First-principles data

* amorphous SiO₂ slab bearing 4.1 OH per square nanometer of surface, band of the O-H stretch of hydrogen-bonded OH bonded to Si (the higher in wavenumber of 2 such; one mode per cell) at the reacting site before the step O-H* + SiMe3(NC4H8) → O-SiMe2(NC4H8)* + CH4, computational cell 1.5 nm² in area: rev-vdW-DF2 (remark: not checked against measurements; one small patch, and a learned potential made the glass) absolute IR intensity A per cell (E-field perpendicular to the surface) 0.0 km/mol